DFT results

Calculations on gaseous RhO(acac)(cod) (acac: acetylacetonate, cod: 1,5-cyclooctadiene) with ωB97M-V//ωB97X-D3(BJ) yield a ground-state spin multiplicity (2S+1) of 3.